Simulation summary

We ran r2SCAN+rVV10 on HgGa2Te3S [P1, No. 1] and found that its centroid of the occupied Te 5s PDOS (E_VBM = 0) is -10.77 eV, its Te 5p electron count per atom (filled states) is 4.4, its centroid of the occupied Te 5p PDOS (E_VBM = 0) is -2.21 eV, its S 3p electron count per atom (filled states) is 4.7 and its centroid of the occupied S 3p PDOS (E_VBM = 0) is -3.00 eV. When CaIr2P2 [P3221, No. 154] is calculated with r2SCAN meta-GGA, the cohesive energy with SOC is 5.33 eV per atom. When Ba8AuBi5 [I-4, No. 82] is calculated with r2SCAN+rVV10, the electron eff. mass (ab plane) is 13 m_0 and the c-axis electron effective mass is 0.49 m_0. We ran r2SCAN meta-GGA on Sc3MgPt4 [P4/mmm] and found that its average Sc Bader charge is 1.68 e, its average Mg Bader charge is 1.62 e and its average Pt Bader charge is -1.67 e.